Computed values

Calculations on the (100) surface of tetragonal CaFe<sub>2</sub>P<sub>2</sub> (space group I4/mmm, no. 139) (7.6-Å-thick slab) with r2SCAN (remark: doubtful) yield a work function of 3.86 eV.
With PBE, we obtain for Bi substituting for S (next to 3 Rh) in a sheet of SbRhS4 (4.17% Bi) (remark: doubtful) a work function of 5.44 eV.
With PBE, we obtain for the (11-20) surface of rhombohedral NbSiC<sub>2</sub> (space group R3m, no. 160) (8.0-Å-thick slab) a work function of 3.96 eV.
With PBE, we obtain for the (100) surface of orthorhombic TiGaSb (space group Fdd2, no. 43) (4.0-Å-thick slab) a work function of 4.43 eV.
With LDA, we obtain for the (101) surface of ThCr2Si2-type BaRu<sub>2</sub>As<sub>2</sub> (space group I4/mmm, no. 139) (7.8-Å-thick slab) a work function of 4.44 eV.
Calculations on neutral Mo on the Se site (Mo<sub>Se</sub>) in a sheet of MoSeTe (simulation box of 36 atoms) with LDA (remark: doubtful) yield a work function of 4.44 eV.
With LDA, we obtain for the (100) surface of orthorhombic IrNiSi<sub>2</sub> (space group Pmn2<sub>1</sub>, no. 31) (3.5-Å-thick slab) a work function of 4.79 eV.
Calculations on the (100) surface of orthorhombic Si<sub>2</sub>CGe (space group Pmn2<sub>1</sub>, no. 31) (5.2-Å-thick slab) with PBE yield a work function of 4.78 eV.
Calculations on the (100) surface of orthorhombic CoFe (space group Cmmm, no. 65) (8.5-Å-thick slab) with r2SCAN yield a work function of 3.78 eV.
With PBE, we obtain for the (0001) surface of trigonal Co<sub>2</sub>AlSi<sub>2</sub> (space group P-3m1, no. 164) (13.9-Å-thick slab) a work function of 4.96 eV.
With PBEsol, we obtain for the (100) surface of CaN2 (space group I4/mmm) (8.9 Å film) a work function of 2.59 eV.
With PBEsol, we obtain for the (100) surface of monoclinic ordered Hf<sub>0.8</sub>Ti<sub>0.2</sub>C (space group C2/m, no. 12) (9.3-Å-thick slab) a work function of 3.82 eV.
Calculations on the (110) surface of tetragonal Fe<sub>2</sub>CoNi (space group P4/mmm, no. 123) (6.8-Å-thick slab) with PBE yield a work function of 4.34 eV.
Calculations on S-site Cl (Cl<sub>S</sub>) in a sheet of TaS<sub>2</sub> (1 out of 24) with PBEsol yield a work function of 5.23 eV.
With PBEsol, we obtain for a sheet of Ta2Se3S a work function of 5.55 eV.
Calculations on the (100) surface of FeB-type TiSi (space group Pnma, no. 62) (16.3-Å-thick slab) with rev-vdW-DF2 yield a work function of 3.25 eV.